Be1 Ge1 N2 (I-42d, no. 122), (101) slab, terminated by a half layer of N over Be by DFT (r2SCAN) → surface energy 3.4 J/m2
NaMnGe2O6 (C2/c), (110) surface, ending in O over MnO by r2SCAN+U → surface energy 0.7 J/m2
AgMnS2 (C2/m), (10-1) surface, ending in S over AgMn by DFT (r2SCAN) → surface energy 0.3 J/m2
B2 C1 Co2 Tm1 (I4/mmm, no. 139), (112) slab, terminated by B over TmCo₂C by DFT (r2SCAN) → surface energy 1.9 J/m2
Mn1 O11 P3 Sr2 (P2₁/c, no. 14), (001) slab, terminated by a half layer of O over a half layer of O and P by r2SCAN+U → surface energy 0.8 J/m2
Gd3 O6 Sc1 (R-3, no. 148), (11-20) slab, terminated by a half layer of Gd over O by DFT (r2SCAN) → surface energy 1.7 J/m2
Ga4 La1 Pt3 (P4/mmm, no. 123), (001) slab, terminated by a half layer of La over Pt by DFT (r2SCAN) → surface energy 1.3 J/m2
K2CrO4 (Pnma), (010) surface, ending in O over K2CrO2 by DFT (r2SCAN) → surface energy 0.3 J/m2
ScPtZn (Cmcm), (010) surface, ending in half a plane of Zn over Pt by DFT (r2SCAN) → surface energy 1.5 J/m2
Mg2 Rh3 Zn1 (Cmmm, no. 65), (010) slab, terminated by MgRh over RhZn by DFT (r2SCAN) → surface energy 1.7 J/m2
Ca3 Ga4 Ni4 (I-43m, no. 217), (110) slab, terminated by a half layer of Ca over Ga by DFT (r2SCAN) → surface energy 1.3 J/m2
Ga3VO7 (R3m), (11-20) surface, ending in GaO over O by DFT (r2SCAN) → surface energy 1.5 J/m2
Co2 Mn3 O8 (Pmn2₁, no. 31), (100) slab, terminated by O over O (out of MnO), Mn (out of MnO) and Co₂MnO₄ by r2SCAN+U → surface energy 1.8 J/m2
Ca4 Ni2 Zn3 (C2/m, no. 12), (001) slab, terminated by Ca over Zn by DFT (r2SCAN) → surface energy 0.6 J/m2
Heusler Co₂TiAl, (111) slab, terminated by a half layer of Ti over Co by DFT (r2SCAN) → surface energy 3.0 J/m2
bct Fe₃B, (100) slab, terminated by Fe over B by DFT (r2SCAN) → surface energy 2.6 J/m2